Calculated properties

Q: What does PBEsol ΔSCF on r2SCAN geometries give for interstitial W in monoclinic hafnium oxide [P2_1/c] (charge 0, atom: W with 6 O at 2.07 to 2.26 Å and 4 Hf at 2.60 to 2.83 Å, part of the defect) (remark: such values missed their lab check, which had only other elements; the ground state's spin is unsure)?
A: The W 4f core-level binding energy shift relative to substitutional W on the Hf site in charge state +2 is -5.56 eV.